First-principles data

## chalcopyrite zinc germanium arsenide, P = 0.5 GPa
LDA results
G_H: 42.30 GPa
Young's modulus (Voigt–Reuss–Hill average): 107.5 GPa
c11: 116.6 GPa
c12: 60.20 GPa
c13: 59.02 GPa

## La2CI2 (P-3m1, no. 164)
rev-vdW-DF2 results
G_H: 15.86 GPa
Young's modulus (Voigt–Reuss–Hill average): 40.62 GPa
c11: 78.04 GPa
c12: 28.61 GPa
c13: 11.58 GPa

## NbCo2Al5 (I4/mmm, no. 139)
PET-OMat-S (machine-learned potential) results
G_H: 84.36 GPa
Young's modulus (Voigt–Reuss–Hill average): 209.7 GPa
c11: 234.6 GPa
c12: 76.90 GPa
c13: 101.8 GPa
c33: 193.9 GPa

## MnFe5Co2 (Pmmm, no. 47)
MACE-MPA-0 (machine-learned potential) results
G_H: 92.71 GPa
Young's modulus (Voigt–Reuss–Hill average): 238.5 GPa
ν (Hill average): 0.286
longitudinal wave velocity of the polycrystalline aggregate: 6.206 km s⁻¹
polycrystalline shear wave velocity: 3.396 km s⁻¹
Debye temperature from elastic constants: 497.0 K